Computed values

DFT-r2SCAN run on MgCdSSe [R3m], -0.75% biaxial strain in the (0001) plane (remark: without LO-TO splitting) finished: maximum zone-center phonon frequency (no LO-TO splitting) = 313 cm⁻¹
SevenNet-l3i5 (machine-learned potential) run on Ba2Sn3O8 [C2/m], -1.5% biaxial strain in the (001) plane (remark: without LO-TO splitting) finished: maximum zone-center phonon frequency (no LO-TO splitting) = 583 cm⁻¹